Calculated properties

CuBC4N4 (space group No. 215), uniaxial strain ε = -1.5% along [001] / DFT-r2SCAN / mean atomic volume: 15.6 Å3/atom
D022 VAl3 (space group I4/mmm), +1% biaxial strain in the (110) plane, other dimensions held / DFT-r2SCAN (remark: without LO-TO splitting) / top zone-centre optical mode: 401 1/cm
ordered Ga0.625Sc0.375N (space group No. 156) / PET-OMAD-S (machine-learned potential) / mean atomic volume: 12.4 Å3/atom
Ca2AuO2Cl (space group No. 166) / v2-sregTM / theoretical smallest direct gap: 3.016 eV